First-principles data

With r2SCAN+U+rVV10, we obtain for the Ti2VO5 (100) surface (C2/c) an E_surf of 1.53 J m⁻².
With r2SCAN, we obtain for the Zn16Ge15SiAs8P24 (1-10) surface (P1) an E_surf of 0.88 J m⁻².
With r2SCAN, we obtain for the Y3BiO6 (21-31) surface (R-3) an E_surf of 0.98 J m⁻².
Calculations on the (201) surface of YIrSi (Pnma) with LDA yield an E_surf of 1.75 J m⁻².